Computed values

| Compound | Space group | Functional | Result |
|---|---|---|---|
| Mg3ZnO4 | I4/mmm | r2SCAN+U, scaled to measurement | energy of Mn²⁺'s emission from r2SCAN+U 1.70 eV |
| MgSb2O6 | P321 | r2SCAN+rVV10 | bulk modulus 161 GPa |